Computed values

At the r²SCAN level, a vacancy of O in alpha-quartz GeO2 (P3121) (net spin 1 μB at charge +1 and 0 μB at charge 0, in a metastable form at charge +1) (remark: one charge is never the lowest (negative U); this method missed its lab check) shows a transition level ε(0/+) measured from the VBM of 0.44 eV and a transition level ε(0/+) measured down from the CBM of 3.77 eV.
According to r²SCAN, magnesium on the scandium site next to nitrogen on the oxygen site (MgSc–NO) in cubic Sc₂O₃ (lowest-energy structure taken separately for each charge) (remark: not checked against measurements) has a transition level ε(+/2+) measured from the VBM of 1.39 eV, a pressure coefficient of the (+2/+1) transition level relative to the valence band maximum of -24 meV/GPa and a pressure coefficient of E_C − ε(+2/+1) of 32 meV/GPa.
At the r²SCAN level, carbon on the arsenic site next to a missing arsenic atom (CAs–VAs) in zinc blende GaAs (total magnetic moment 0 μB for q = 0 and 1 μB for q = -1, metastable configuration at q = 0) (remark: one charge is never the lowest (negative U); this method missed its lab check) shows a transition level ε(−/0) measured from the VBM of 0.84 eV and a transition level ε(−/0) measured down from the CBM of 0.12 eV.
At the r²SCAN level, Al on Zr's site next to C on O's site in monoclinic ZrO2 (P21/c) (in its lowest form at each charge) (remark: not checked against measurements) shows a transition level ε(2+/3+) measured from the VBM of 2.28 eV, a pressure coefficient of the (+3/+2) transition level relative to the valence band maximum of -8 meV/GPa and a pressure coefficient of E_C − ε(+3/+2) of 9 meV/GPa.
At the HSE level, cobalt on the hafnium site (CoHf) in ordered Hf₀.₅Zr₀.₅O₂ (P-1, triclinic) (ordered phase of the alloy) (remark: less sure for a partly filled d or f shell; the carriers may be the host's own; a charge may not be stable; the host's gap may be too narrow; this method missed its lab check) shows a transition level ε(2+/3+) measured from the VBM of 0.47 eV and a transition level ε(2+/3+) measured down from the CBM of 4.98 eV.
At the r2SCAN+rVV10 level, free-standing 2H-MoSe₂ monolayer with Ga at the Mo site (remark: such values missed their lab check) shows a transition level ε(2−/−) measured from the VBM of 1.72 eV, a transition level ε(2−/−) measured down from the CBM of -0.15 eV and a charge-state transition energy E(-1/-2) on the absolute vacuum scale of -3.86 eV.
According to r2SCAN with HSE06 band edges, antimony on the zinc site (SbZn) in ordered Mg₀.₂₅Zn₀.₇₅Se (P-43m, cubic) (ordered phase of the alloy) (remark: the host's gap may be too narrow) has a transition level ε(+/2+) measured from the VBM of 0.39 eV, a transition level ε(+/2+) measured down from the CBM of 2.25 eV, a transition level ε(0/+) measured from the VBM of 1.94 eV, a transition level ε(0/+) measured down from the CBM of 0.70 eV, a transition level ε(−/0) measured from the VBM of 2.48 eV and a transition level ε(−/0) measured down from the CBM of 0.16 eV.
At the DD-RSH-CAM level, platinum on the tin site (PtSn) in rutile SnO₂ (remark: spin-orbit coupling matters here, and is left out; less sure for a partly filled d or f shell; a charge may not be stable; the host's gap may be too wide) shows a transition level ε(0/+) measured from the VBM of 1.43 eV and a transition level ε(0/+) measured down from the CBM of 2.72 eV.
According to DD-RSH-CAM, interstitial Ar in GaAl7N8 (Cm) (an ordered alloy) (remark: the carriers may be the host's own; a lower state may be missing; the guest may have taken a host atom's site; a charge may not be stable; this method missed its lab check) has a transition level ε(2+/3+) measured from the VBM of 1.68 eV and a transition level ε(2+/3+) measured down from the CBM of 4.31 eV.
At the HSE level, arsenic on the gallium site (AsGa) in zinc blende GaP (F-43m, cubic) (overall spin moment 0 μB when the defect charge is +2, 1 μB when it is +1) (remark: the same atoms are lower as another defect) shows a transition level ε(+/2+) measured from the VBM of 0.80 eV and a transition level ε(+/2+) measured down from the CBM of 1.46 eV.
According to HISS, a substitutional indium atom next to an interstitial nickel atom (In_Si–Niᵢ) in diamond cubic Si (total magnetic moment 1 μB for q = 0 and 0 μB for q = -1, metastable configuration at q = 0) (remark: this method missed its lab check) has a transition level ε(−/0) measured from the VBM of 0.90 eV and a transition level ε(−/0) measured down from the CBM of 0.52 eV.
According to r²SCAN, Au on In's site in zinc-blende InP (F-43m) (in its lowest form at each charge) (remark: the spin is unsure) has a transition level ε(−/0) measured from the VBM of 0.34 eV, a pressure coefficient of the (0/-1) transition level relative to the valence band maximum of 0 meV/GPa and a pressure coefficient of E_C − ε(0/-1) of 86 meV/GPa.
At the HISS level, bismuth on the boron site (BiB) in cubic BAs (overall spin moment 1 μB when the defect charge is +1, 0 μB when it is 0) (remark: this method missed its lab check) shows a transition level ε(0/+) measured from the VBM of 1.37 eV and a transition level ε(0/+) measured down from the CBM of 0.78 eV.
According to r²SCAN, amorphous indium gallium oxide (1:5 In:Ga) with one O replaced by N (O site, d(Ga–O) = 1.86, 1.89 Å and d(In–O) = 2.08 Å in the defect-free cell) (remark: a learned potential made the glass; not checked against measurements, and a related check on crystals missed; one site in one model; includes a lasting rearrangement of the glass) has a transition level ε(−/+) measured from the VBM of 0.86 eV.
At the r²SCAN level, an extra Rh atom in amorphous GeSe2 (mean over cells' lowest sites) (remark: not checked against measurements; a learned potential made the glass; the guest binds to a flaw of the glass in some cells; a charge between them is left out, as it didn't stay on the guest; inside a band) shows a transition level ε(+/3+) measured from the VBM of -0.82 eV.
According to DD-RSH-CAM, Ge on Te's site in zinc-blende CdTe (F-43m) (remark: spin-orbit coupling matters here, and is left out) has a transition level ε(0/2+) measured from the VBM of 0.62 eV, a transition level ε(0/2+) measured down from the CBM of 1.34 eV, a transition level ε(−/0) measured from the VBM of 0.96 eV, a transition level ε(−/0) measured down from the CBM of 1.00 eV, a transition level ε(2−/−) measured from the VBM of 1.52 eV and a transition level ε(2−/−) measured down from the CBM of 0.44 eV.
According to DD-r2SCAN, copper on the lanthanum site (CuLa) in hexagonal La₂O₃ (P-3m1, trigonal) (overall spin moment 1 μB when the defect charge is +1, 0 μB when it is 0) (remark: it has rearranged away from the named sites; the same atoms are lower as another defect; the host itself traps this carrier about as well) has a transition level ε(0/+) measured from the VBM of 1.20 eV and a transition level ε(0/+) measured down from the CBM of 4.83 eV.
According to DD-r2SCAN, titanium on the boron site (TiB) in B1 N1 (F-43m, cubic) (lowest-energy structure taken separately for each charge) (remark: not checked against measurements) has a transition level ε(0/+) measured from the VBM of 3.60 eV, a pressure coefficient of the (+1/0) transition level relative to the valence band maximum of 5 meV/GPa and a pressure coefficient of E_C − ε(+1/0) of -2 meV/GPa.
At the DD-PBE0 on r2SCAN geometries level, an extra Ag atom in amorphous La2Si2O7 (mean over cells' lowest sites) (remark: not checked against measurements; a learned potential made the glass) shows a transition level ε(+/2+) measured from the VBM of 1.68 eV and a transition level ε(−/+) measured from the VBM of 4.94 eV.
According to G0W0@r2SCAN + r2SCAN+rVV10 relaxation energies, lead on the gallium site (PbGa) in zinc blende GaSb (remark: an unsure finite-size correction; spin-orbit coupling matters here, and is left out; not converged with the cell's size; not checked against measurements) has a transition level ε(0/+) measured from the VBM of 0.88 eV.
At the r2SCAN+rVV10 with HSE06 band edges + a hydrogenic model with r2SCAN's band mass level, bromine on the selenium site (BrSe) in B1 PbSe (remark: spin-orbit coupling matters here, and is left out; this method missed its lab check) shows a transition level ε(0/+) measured from the VBM of 0.72 eV and a transition level ε(0/+) measured down from the CBM of 0.00 eV.
According to rev-vdW-DF2, substrate-free 1L 2H-MoTe₂ containing an intralayer Mn interstitial (remark: its spin or shape changed in this method; such values missed their lab check) has a transition level ε(0/+) measured from the VBM of 0.24 eV, a transition level ε(0/+) measured down from the CBM of 0.87 eV and a charge-state transition energy E(+1/0) on the absolute vacuum scale of -4.84 eV.
According to HSE, magnesium on the aluminum site next to a missing aluminum atom (MgAl–VAl) in wurtzite AlN (overall spin moment 2 μB when the defect charge is -2, 1 μB when it is -3) (remark: the pair isn't bound at some charges) has a transition level ε(3−/2−) measured from the VBM of 2.88 eV and a transition level ε(3−/2−) measured down from the CBM of 2.71 eV.
At the r²SCAN level, nickel on the yttrium site (NiY) in C-type Y₂O₃ (Y site with 6 O ligands, mean bond length 2.28 Å, net spin moment 2 μB when the charge is -1 and 1 μB when it is -2, metastable geometry at charge -2) (remark: this method missed its lab check) shows a transition level ε(2−/−) measured from the VBM of 4.06 eV and a transition level ε(2−/−) measured down from the CBM of 0.61 eV.
According to r2SCAN with HSE06 band edges, an interstitial gold atom (Auᵢ) in MgAl₂O₄ spinel (Fd-3m, cubic) (remark: a lower state may be missing; spin-orbit coupling matters here, and is left out; less sure for a partly filled d or f shell; a charge may not be stable; an unsure finite-size correction; the carriers may be the host's own; the host's gap may be too narrow) has a transition level ε(4+/5+) measured from the VBM of 0.15 eV and a transition level ε(4+/5+) measured down from the CBM of 7.03 eV.
At the r²SCAN level, a missing zinc atom (VZn) in zinc blende ZnSe (F-43m, cubic) (overall spin moment 1 μB when the defect charge is -1, 0 μB when it is -2) (remark: this method missed its lab check) shows a transition level ε(2−/−) measured from the VBM of 0.46 eV and a transition level ε(2−/−) measured down from the CBM of 1.41 eV.
At the DD-RSH-CAM level, interstitial Mo in Ge4Se3S (P-1) (an ordered alloy) (remark: a lower state may be missing; less sure for a partly filled d or f shell; this method missed its lab check) shows a transition level ε(2+/3+) measured from the VBM of 0.58 eV, a transition level ε(2+/3+) measured down from the CBM of 0.84 eV, a transition level ε(0/2+) measured from the VBM of 0.72 eV and a transition level ε(0/2+) measured down from the CBM of 0.70 eV.
At the r²SCAN level, calcium on the hafnium site next to niobium on the hafnium site (CaHf–NbHf) in m-HfO₂ (lowest-energy structure taken separately for each charge) (remark: not checked against measurements) shows a transition level ε(2−/−) measured from the VBM of 3.63 eV, a pressure coefficient of the (-1/-2) transition level relative to the valence band maximum of 22 meV/GPa and a pressure coefficient of E_C − ε(-1/-2) of -16 meV/GPa.
At the r2SCAN with HSE06 band edges level, vanadium on the titanium site in rhombohedral BaTiO₃ (remark: less sure for a partly filled d or f shell; the host's gap is unsure; this method missed its lab check) shows a transition level ε(0/+) measured from the VBM of 2.52 eV, a transition level ε(0/+) measured down from the CBM of 1.44 eV, a transition level ε(−/0) measured from the VBM of 2.79 eV, a transition level ε(−/0) measured down from the CBM of 1.17 eV, a transition level ε(2−/−) measured from the VBM of 3.10 eV and a transition level ε(2−/−) measured down from the CBM of 0.86 eV.
According to DD-RSH-CAM, interstitial As in stibnite Sb2S3 (Pnma) (remark: a lower state may be missing; this method missed its lab check) has a transition level ε(+/3+) measured from the VBM of 0.87 eV, a transition level ε(+/3+) measured down from the CBM of 0.94 eV, a transition level ε(−/+) measured from the VBM of 1.18 eV, a transition level ε(−/+) measured down from the CBM of 0.63 eV, a transition level ε(3−/−) measured from the VBM of 1.44 eV and a transition level ε(3−/−) measured down from the CBM of 0.37 eV.
According to r2SCAN+rVV10 with HSE06 band edges + a hydrogenic model with r2SCAN's band mass, lead on the antimony site (PbSb) in rhombohedral Sb₂Te₃ (remark: an unsure finite-size correction; spin-orbit coupling matters here, and is left out; this method missed its lab check) has a transition level ε(−/0) measured from the VBM of 0.00 eV and a transition level ε(−/0) measured down from the CBM of 0.43 eV.
At the DD-r2SCAN level, molybdenum on the aluminum site (MoAl) in corundum (Al₂O₃) (total magnetic moment 0 μB for q = -3 and 1 μB for q = -4, metastable configuration at q = -3) (remark: a lower electronic state was found; an unsure charge correction) shows a transition level ε(4−/3−) measured from the VBM of 7.45 eV and a transition level ε(4−/3−) measured down from the CBM of 2.70 eV.